Formula	Symmetry	System	Functional	Remark	Result
cubic La<sub>2</sub>O<sub>3</sub>	Ia-3	phosphorus dopant on a lanthanum site, substitutional site 8a, coordination number 6 with O ligands, mean bond length at the site 2.45 Å	HSE	a further charge may be stable	highest stable charge 2 e; lowest stable charge 0.00 e
ordered Mg<sub>0.5</sub>Zn<sub>0.5</sub>Se	P-4m2	aluminum dopant on a zinc site, chemically ordered alloy	r2SCAN+rVV10 with HSE06 band edges	this method missed its lab check	highest stable charge 1 e; lowest stable charge 0.00 e
HfSiO<sub>4</sub>	I4<sub>1</sub>/amd	tantalum dopant on a silicon site	DD-RSH-CAM	a further charge may be stable; this method missed its lab check	highest stable charge 1 e
ordered Ga<sub>0.75</sub>Al<sub>0.25</sub>P	P-43m	manganese dopant on a gallium site, chemically ordered alloy	r2SCAN with HSE06 band edges	this method missed its lab check	highest stable charge 1 e; lowest stable charge -1 e
ordered AlSb<sub>0.75</sub>As<sub>0.25</sub>	P-43m	interstitial tantalum atom, chemically ordered alloy	HSE	a lower state may be missing; this method missed its lab check	highest stable charge 2 e; lowest stable charge 0.00 e
luzonite Ga3AlAs4	P-43m	interstitial P, an ordered alloy	DD-RSH-CAM	a lower state may be missing; this method missed its lab check	highest stable charge 1 e; lowest stable charge -1 e
rutile GeO<sub>2</sub>	P4<sub>2</sub>/mnm	barium dopant on a germanium site	HSE	-	highest stable charge 1 e; lowest stable charge -2 e
Aurivillius-phase SrBi<sub>2</sub>Ta<sub>2</sub>O<sub>9</sub>	Cmc2<sub>1</sub>	chromium dopant on a tantalum site	r2SCAN with HSE06 band edges	a further charge may be stable; this method missed its lab check	highest stable charge 1 e; lowest stable charge -2 e
ordered Ga<sub>0.25</sub>Al<sub>0.75</sub>P	P-43m	tin dopant on a phosphorus site, chemically ordered alloy	DD-RSH-CAM	a charge may not be stable; this method missed its lab check	highest stable charge 2 e
ordered In<sub>0.75</sub>Al<sub>0.25</sub>As	P-43m	niobium dopant on an aluminum site, chemically ordered alloy	r2SCAN+rVV10 with HSE06 band edges	a charge may not be stable	highest stable charge 2 e
GaAlSb2	P-4m2	Ti on Ga's site, an ordered alloy	HSE	this method missed its lab check	highest stable charge 0.00 e; lowest stable charge -1 e
InN	-	rhodium dopant on an indium site	r2SCAN with HSE06 band edges	this method missed its lab check	highest stable charge 2 e; lowest stable charge 0.00 e
ordered ZnSe<sub>0.25</sub>S<sub>0.75</sub>	P-43m	bismuth dopant on a zinc site, chemically ordered alloy	r2SCAN with HSE06 band edges	-	highest stable charge 1 e; lowest stable charge -1 e
As2Se3	C2/m	Re on As's site, on the 4i site with 6 Se neighbours at a mean 2.68 Å	DD-RSH-CAM	a further charge may be stable; this method missed its lab check	highest stable charge 1 e
GeAsSe	Pnna	Bi on Se's site	DD-RSH-CAM	a charge may not be stable; a further charge may be stable; this method missed its lab check	highest stable charge 3 e
galena (PbS)	Fm-3m	gallium dopant on a lead site	DD-RSH-CAM	this method missed its lab check	highest stable charge 1 e; lowest stable charge 0.00 e
ferroelectric orthorhombic HfO<sub>2</sub>	-	lithium dopant on a hafnium site	r2SCAN with HSE06 band edges	the carriers may be the host's own; a charge may not be stable	highest stable charge 3 e
α-quartz SiO<sub>2</sub>	-	scandium dopant on a silicon site	DD-RSH-CAM	the carriers may be the host's own; a charge may not be stable; this method missed its lab check	highest stable charge 3 e
cubic CeO<sub>2</sub>	-	interstitial boron atom	r2SCAN with HSE06 band edges	a lower state may be missing; a further charge may be stable	highest stable charge 3 e; lowest stable charge 1 e
ordered In<sub>0.25</sub>Al<sub>0.75</sub>P	P-43m	interstitial chromium atom, chemically ordered alloy	r2SCAN with HSE06 band edges	a lower state may be missing; a further charge may be stable	highest stable charge 2 e; lowest stable charge 0.00 e
rock salt PbSe	Fm-3m	chlorine dopant on a selenium site	HSE	a further charge may be stable; this method missed its lab check	highest stable charge 1 e; lowest stable charge 0.00 e
AlSb	-	gold dopant on an aluminum site	DD-RSH-CAM	a further charge may be stable	highest stable charge 0.00 e; lowest stable charge -2 e
Zn2SnO4	P4122	As on Sn's site	HSE	a further charge may be stable; this method missed its lab check	highest stable charge 1 e; lowest stable charge 0.00 e
rhombohedral Bi2Se3	R-3m	Pd on Bi's site	HSE	this method missed its lab check	highest stable charge 1 e; lowest stable charge -1 e